Calculated properties

Within r²SCAN, a (0001)-oriented apatite-type Gd5Si3O12N surface is found to have an ionization energy of 3.50 eV.

Within r²SCAN+rVV10, (CO2)2(SO3) (space group C2) is found to have a shear modulus of 5 GPa and a Young's modulus of 12 GPa.